DFT results

Q: What does band alignment (HSE06, as a correction to r²SCAN+rVV10) give for the (011) facet of silver metasilicate (Ag2SiO3) (No. 19) (against: water)?
A: The limiting driving force for water splitting at pH 7 (HSE06) is 0.05 eV.